First-principles data

* polar o-phase HfO2 (Pca21, No. 29) with Se at an anion-site fraction of 3.12%, unstrained Hf32O62Se2 supercell: r²SCAN+rVV10 average effective coordination number of Hf 6.6, mean bond length around Hf 2.139 angstrom, average effective coordination number of O 3.4, mean bond length around O 2.136 angstrom, average effective coordination number of Se 3.8, mean bond length around Se 2.577 angstrom